Formula & Symmetry & Functional & Remark & ΔE$_{mix}$ vs. C2/m V$_{5}$Pt and C2/m V$_{5}$Ni [meV/atom] \\
\hline
PtNiV$_{10}$ & P-1, triclinic & MACE-MPA-0 (machine-learned potential) & doubtful: the cell and its end members may not have kept one structure & -4.128 \\